1. hexagonal Ag2 Eu1 Zn3 (P6/mmm): DFT-r2SCAN number of 3d electrons per zinc atom in filled states 10, occupied Zn 3d band center relative to the Fermi level -7.52 eV
2. tetragonal B4 Ru4 Yb1 (I41/acd): DFT-r2SCAN number of 5d electrons per ytterbium atom in filled states 1.9, occupied Yb 5d band center relative to the Fermi level -3.94 eV, number of 4f electrons per ytterbium atom in filled states 13.4, occupied Yb 4f band center relative to the Fermi level -1.09 eV, number of 4d electrons per ruthenium atom in filled states 7.2, occupied Ru 4d band center relative to the Fermi level -2.89 eV
3. Y2ZrAlN (P4/mmm): DFT-r2SCAN number of 2p electrons per nitrogen atom in filled states 4.1, occupied N 2p band center relative to the Fermi level -4.36 eV
4. orthorhombic Ge2 Pt7 Y3 (Cmmm): DFT-r2SCAN number of 4d electrons per yttrium atom in filled states 2.0, occupied Y 4d band center relative to the Fermi level -3.34 eV, number of 5d electrons per platinum atom in filled states 9.0, occupied Pt 5d band center relative to the Fermi level -3.68 eV, number of 4s electrons per germanium atom in filled states 1.4, occupied Ge 4s band center relative to the Fermi level -9.98 eV